Task: estimate the DFT (PBEsol) result for SrHf2N3 [P-3m1].
Answer: ΔH_f -1.66 eV per atom

Task: estimate the r2SCAN meta-GGA result for Pt4Ge8P [Pm-3m].
Answer: ΔH_f 0.00 eV per atom

Q: What does r2SCAN meta-GGA give for Ti21Ge11 [Amm2]?
A: The ΔH_f is -0.66 eV per atom.

Q: What does r2SCAN meta-GGA give for lead-zinc melilite (Pb2ZnSi2O7)?
A: The ΔH_f is -2.25 eV per atom.

Task: estimate the r2SCAN meta-GGA result for Hf2FeIr5B2 [P4/mbm].
Answer: ΔH_f -0.76 eV per atom

Q: What does r2SCAN+rVV10 give for Cs3Sc8Hf4O8N8 [R32]?
A: The ΔH_f is -2.67 eV per atom.

Task: estimate the DFT (PBEsol) result for Cu2CdGeO4 [I-42m].
Answer: ΔH_f -0.94 eV per atom

Q: What does r2SCAN meta-GGA give for ordered Mg0.5Zn1.5PtO4 [Cmm2]?
A: The ΔH_f is -1.42 eV per atom.

Q: What does HSEsol give for PbIn16Se7S16 [Cmm2]?
A: The ΔH_f is -0.59 eV per atom.

Task: estimate the r2SCAN meta-GGA result for W3Ni4Pt2 [Immm].
Answer: ΔH_f -0.14 eV per atom

Q: What does r2SCAN meta-GGA give for Lu2Mn3O6 [P-1]?
A: The ΔH_f is -2.68 eV per atom.

Q: What does r2SCAN+D4 give for SbAsSeS2 [P21]?
A: The ΔH_f is -0.23 eV per atom.

Task: estimate the r2SCANh result for MnHfO3 [R3c].
Answer: ΔH_f -3.09 eV per atom

Q: What does r2SCANh give for Ag15Pd2Ir15S32 [P2]?
A: The ΔH_f is -0.44 eV per atom.

Q: What does r2SCAN meta-GGA give for HfRu2In2 [I4/mmm]?
A: The ΔH_f is -0.37 eV per atom.

Task: estimate the r2SCANh result for Sc3CrO6 [R-3].
Answer: ΔH_f -3.56 eV per atom

Q: What does r2SCAN meta-GGA give for AgMg8Cd7Te16 [Pm]?
A: The ΔH_f is -0.76 eV per atom.

Task: estimate the r2SCAN meta-GGA result for Na6CrO4(O2)2 [P21/m].
Answer: ΔH_f -1.55 eV per atom

Task: estimate the r2SCAN+rVV10 result for TlTaF8 [C2/m].
Answer: ΔH_f -2.86 eV per atom

Q: What does r2SCAN+rVV10 give for Na2Li4LaSb2As [R3m]?
A: The ΔH_f is -0.90 eV per atom.

Task: estimate the r2SCAN+rVV10 result for BaSb2(PO4)4 [R-3].
Answer: ΔH_f -2.24 eV per atom

Q: What does r2SCAN meta-GGA give for LiZr2N3 [P-3m1]?
A: The ΔH_f is -1.65 eV per atom.

Task: estimate the r2SCAN+rVV10 result for InTh3Te2 [Cmcm].
Answer: ΔH_f -0.97 eV per atom

Q: What does DFT (PBEsol) give for ZrTa2C3 [C2/m]?
A: The ΔH_f is -0.79 eV per atom.

Task: estimate the r2SCAN meta-GGA result for SrGa2SeS3 [Fddd].
Answer: ΔH_f -1.34 eV per atom

Task: estimate the r2SCAN meta-GGA result for Mo6HTe8 [R-3].
Answer: ΔH_f -0.30 eV per atom

Q: What does r2SCAN meta-GGA give for CuSc7Zr8N16 [P-3m1]?
A: The ΔH_f is -1.95 eV per atom.

Q: What does r2SCAN meta-GGA give for Bi6SeO12 [R-3]?
A: The ΔH_f is -1.12 eV per atom.

Q: What does r2SCAN meta-GGA give for Pr3AsO6 [Cmc21]?
A: The ΔH_f is -3.04 eV per atom.

Task: estimate the r2SCAN+rVV10 result for CsAsS2 [C2/m].
Answer: ΔH_f -0.73 eV per atom

Q: What does r2SCAN meta-GGA give for Ba8Zn9Al2Si35 [R3]?
A: The ΔH_f is -0.23 eV per atom.

Q: What does r2SCAN meta-GGA give for Mn2GaO6 [Pnnm]?
A: The ΔH_f is -1.82 eV per atom.